First-principles data

At the HSE06 on r2SCAN geometries level, an H atom (neighbours Zn at 1.57 Å (which has 2 O), In at 2.26 Å (5 O); nearest O at 2.68 and 2.80 Å) at an O vacancy holding two H (charge 0; as two H on metals; the missing O was bonded to 1 In, 1 Ga and 1 Zn; nearest metals Ga at 1.7 Å, Zn at 1.8 Å, In at 2.7 Å, Zn at 2.8 Å and In at 3.5 Å) in low-density non-crystalline InGaZnO$_4$ (mass density 5.24 g/cm³) (remark: such values missed their lab check, which had only other elements; a learned potential made the glass) shows a ²H quadrupolar coupling constant (C_Q) of 0.076 MHz and a quadrupolar asymmetry parameter η$_Q$ of 0.09.